Simulation summary

optB88-vdW gives the (101) face of tetragonal Sn2 Ta1 in I4/mcm (4.3 Å film) (remark: doubtful: it includes the strain energy of another functional's geometry) a surface energy of 0.89 J/m2.

HSE06 gives perovskite ZnGeO3 in Pnma a calculated band gap of 4.00 eV.

HISS predicts that the (010) face of orthorhombic B2 Co1 Nb1 in Pnma (4.7 Å film) (remark: doubtful: it includes the strain energy of another functional's geometry) has a surface energy of 3.69 J/m2.

r2SCAN predicts that a slab cut parallel to the (11-20) plane of Au1 Ga1 Zr1 (about 9 Å thick, with Ag for the outermost Au) has a work function of 4.43 eV.